LTO Nd₂NiO₄ by r²SCAN+U -> C11 233 GPa, C12 101 GPa, C13 109 GPa, C22 295 GPa, C23 120 GPa, C33 208 GPa
Cs₂Rb₂IrO₄ (space group C2/m) by r2SCAN -> C44 12.6 GPa, C55 12.9 GPa, C66 13.0 GPa, C15 4.5 GPa, C25 2.6 GPa, C35 13.5 GPa